Simulation summary

We ran r²SCAN+rVV10 on layered hexagonal (held flat) AlN with Sc on 33.3% of the cation sites (clamped to the wurtzite phase's (0001) plane at 0% biaxial strain, one quasi-random Al32Sc16N48 cell) (remark: not checked against measurements) and found that its lattice constant a is 3.262 Å and its lattice constant c is 4.482 Å.